Simulation summary

compound & space group & system & theory & remark & result & observed \\
\hline
IrKSe$_2$ & R$\bar{3}$m, No. 166 & - & PBEsol & - & elastic Debye temperature 255.5 K & - \\
(001)-oriented lead polonide surface & Fm$\bar{3}$m, No. 225 & d$_{slab}$ = 16.4 Å & rVV10 & doubtful: it includes the strain energy of another functional's geometry & surface energy 0.4 J/m2 & - \\
AgO$_2$Sb & P2$_1$/m, No. 11 & - & SevenNet-l3i5 (machine-learned potential) & - & formation energy -0.8 eV/atom & - \\
mercury(II) selenide & Pmn2$_1$, No. 31 & - & sX-LDA & - & calculated smallest direct gap 0.532 eV & HgSe (F-43m): band gap = 0.0 eV (zero-gap material) \\